DFT results

## Zr5Pb3S (zirconium lead sulfide) [P63/mcm], dilute limit of Mn doping
r²SCAN results
remark: it replaces S
solution energy E_sol at solute saturation: 0.26 eV
misfit volume ΔV: 0.9 Å³ per solute atom
magnetic moment m of the solute: 2.3 μB